DFT results

According to optB88-vdW//rev-vdW-DF2, H loss from adsorbed HCOOH to give COOH* and H* on Mo(110) after preadsorption of 2.3 C5H5 per nm² (lateral cell area: 1.75 nm²) (remark: the same calculation in rev-vdW-DF2 missed its lab check on clean surfaces' barriers; any barrier to entering the layer is left out) has an ETS − E(gas-phase reactant) of -1.30 eV.
At the rev-vdW-DF2 level, the reaction Ru(EtCp)(dmpd)* → Ru(CH3C(CH)CHC(CH2)CH3)(EtCp)* + H* on Ru(0001) precovered with 1.3 dmpd per nm² (1.59 nm² cell, dmpd: 2,4-dimethylpentadienyl) (remark: this method missed its lab check on clean surfaces' barriers; any barrier to entering the layer is left out) shows an ETS − E(gas-phase reactant) of -0.49 eV.